Simulation summary

Task: estimate the SevenNet-0 (machine-learned potential) result for the Hf<sub>3</sub>Pd<sub>2</sub>In<sub>3</sub> (10-10) surface (space group #189) (6.4 Å slab).
Answer: surface energy 1.60 J/m²

Q: What does HSE06 give for RbLiBr<sub>2</sub> (space group #129)?
A: The lattice constant a is 5.080 Å, the lattice constant c is 9.764 Å, the density is 3.324 g/cm³, the mean distance to the nearest neighbour is 2.777 Å and the shortest distance between two atoms is 2.487 Å.

Task: estimate the SG4 result for Hf<sub>3</sub>IrAu<sub>2</sub>Al<sub>3</sub> (space group #189).
Answer: density of states within about 0.2 eV of the Fermi level 0.507 states/eV per atom

Q: What does r2SCAN give for Ba substituting for K in FrK2As (space group Fm-3m) (1 in 16) (remark: doubtful: the k-mesh, or the interpolation on it, may be too coarse)?
A: The lattice constant a is 8.408 Å, the mean distance from the doped site to its 8 nearest neighbours is 3.618 Å and the change in volume per atom is 1.171 %.

Task: estimate the r2SCAN result for the (10-10) surface of Mg3Y3RhPd2 (space group P-62m) (12.6 Å film).
Answer: work function 3.03 eV

Q: What does HSE06 give for the (001) surface of Tl2HgGeTe4 (space group I-42m) (10.5 Å film)?
A: The computed band gap is 0.00 eV.

Q: What does r2SCAN give for GaAl<sub>4</sub>AsSb<sub>4</sub> (space group #160)?
A: The volume is 28.1 Å³ per atom.

Task: estimate the SevenNet-l3i5 (machine-learned potential) result for RuCo<sub>5</sub>Cu<sub>2</sub> (space group #71).
Answer: elastic Debye temperature 423.5 K

Task: estimate the PET-MAD-S 1.6 (machine-learned potential) result for CuAl2-type CuIn<sub>2</sub>.
Answer: bulk modulus 68 GPa

Q: What does PBEsol+DMFT give for Ti<sub>2</sub>CF<sub>2</sub> MXene?
A: The largest lasting moment of a d shell in the paramagnet is 0.103 μB, the largest instantaneous moment of a d shell is 1.474 μB and the mass enhancement of the quasiparticles is 1.200.

Task: estimate the r2SCAN result for a Ge-for-Bi substitution (4-fold site) in Ba<sub>2</sub>Pd<sub>4</sub>SbBi<sub>3</sub> (space group #21) (1-in-9 replacement).
Answer: lattice constant a 6.877 Å, lattice constant b 6.900 Å, lattice constant c 10.80 Å, mean distance from the doped site to its 4 nearest neighbours 2.522 Å and change in volume per atom -1.741 %

Q: What does PET-MAD-S 1.6 (machine-learned potential) give for Si substituting for Al in V7Al (space group R-3m) (1 in 4)?
A: The substitution energy is -0.69 eV.

Task: estimate the HSE06 result for P substituting for O (site 3 of 5) in B-type Sc2O3 (space group C2/m) (1 in 27).
Answer: computed widest gap near the Fermi level 1.435 eV, computed gap between filled and empty levels 1.388 eV, net spin moment of the cell 1 μB and largest spin moment on one atom 0.426 μB
Measurements on undoped Sc2O3 (Ia-3) find a band gap of 5.9 eV (single crystal).

Task: estimate the PBEsol result for the Hf<sub>3</sub>Ir<sub>2</sub>RhAl<sub>3</sub> (10-10) surface (space group #189) (12.4 Å slab).
Answer: work function 4.24 eV

Task: estimate the HSE06 result for the (11-20) surface of RbLi2BiCl6 (space group R-3) (9.9 Å film) (remark: doubtful: the cell's symmetry or starting geometry may have kept it from a lower structure).
Answer: ionization energy 7.76 eV

Task: estimate the HSE06+D3(BJ) result for Br substituting for Se (next to 3 Mo) in TiMo3Se6Te2 (space group Imm2) (1 in 12).
Answer: substitution energy 0.23 eV

Q: What does PBEsol give for the W<sub>3</sub>RuIr<sub>2</sub> (101) surface (space group #123) (10.7 Å slab)?
A: The density of states within about 0.2 eV of the Fermi level is 0.864 states/eV per atom.

Task: estimate the BEEF-vdW result for the Zn<sub>4</sub>SSe<sub>3</sub> (010) surface (space group #8) (7.9 Å slab) (remark: doubtful: it includes the strain energy of another functional's geometry).
Answer: surface energy 0.37 J/m²

Task: estimate the PBEsol result for LuAlHF5 (space group I4mm).
Answer: volume 15.0 Å³ per atom

Q: What does rVV10 give for Zr<sub>2</sub>SSe<sub>2</sub>Te (space group #8)?
A: The density of states within about 0.2 eV of the Fermi level is 0.106 states/eV per atom.

Task: estimate the r2SCAN result for a neutral Cu-on-In antisite (10-fold site) in CaCu4In8 (space group C2/m) (26-atom cell).
Answer: mean outward shift of the defect site's first shell of neighbours -0.136 Å and largest shift of a host atom 0.349 Å

Task: estimate the HSEsol result for Au5AgGa (space group P4/mmm).
Answer: density of states within about 0.4 eV of the Fermi level 0.251 states/eV per atom

Task: estimate the r2SCAN+D3(BJ) result for a Sb-for-Te substitution in Sr<sub>2</sub>TeI<sub>2</sub> (space group #164) (1-in-7 replacement).
Answer: lattice constant a 4.725 Å, lattice constant c 10.92 Å, mean distance from the doped site to its 6 nearest neighbours 3.372 Å and change in volume per atom 0.107 %

Q: What does WC give for a (100)-oriented slab of Ni<sub>2</sub>InSn<sub>2</sub> (~9 Å slab cut parallel to {100} of the tetragonal parent structure, with Bi occupying the outermost Sn sites) (remark: doubtful)?
A: The density of states within about 0.2 eV of the Fermi level is 0.528 states/eV per atom.

Q: What does HSE06 give for a neutral Cu interstitial in RbAuC<sub>2</sub> (space group #123) (supercell of 32 atoms) (remark: doubtful)?
A: The net spin moment of the cell is 0.000 μB and the largest spin moment on one atom is 0.000 μB.

Task: estimate the LDA result for a Na-for-Pt substitution in Pt<sub>2</sub>Al<sub>3</sub> (space group #164) (1-in-18 replacement).
Answer: density of states within about 0.4 eV of the Fermi level 0.204 states/eV per atom

Task: estimate the r2SCAN result for the (100) surface of RuFeIr3 (space group C2/m) (9.7 Å film) (remark: doubtful: it includes the strain energy of another functional's geometry).
Answer: surface energy 2.81 J/m²

Q: What does HSE06 give for the CoPt<sub>2</sub>Pd (11-20) surface (space group #166) (6.8 Å slab)?
A: The computed band gap is 0.00 eV.

Task: estimate the r2SCAN result for the PdIn<sub>2</sub> (010) surface (space group #70) (7.4 Å slab).
Answer: mean distance to the nearest neighbour 2.717 Å, distance between the film's outermost nuclei 6.733 Å and shortest distance between two atoms 2.644 Å

Task: estimate the r2SCAN+SOC result for the (110) surface of Ta2WMo3N4 (space group P4mm) (6.4 Å film).
Answer: computed band gap 0.00 eV

Task: estimate the PBEsol result for the (010) surface of ZrMoSi (space group Pnma) (3.5 Å film).
Answer: computed band gap 0.00 eV

Task: estimate the r2SCAN result for the CoPd (11-20) surface (space group #187) (5.3 Å slab).
Answer: magnetic moment 1.16 μB per atom